{"compound": "CaPdAl9", "space_group": "P63/mmc", "method": "r2SCAN", "Pd–Al nearest-neighbor distance [Å]": 2.56, "Ca–Al nearest-neighbor distance [Å]": 3.34}
{"compound": "LaRhCuAl5", "space_group": "Imm2", "method": "r2SCAN", "heat of formation [eV atom⁻¹]": -0.64}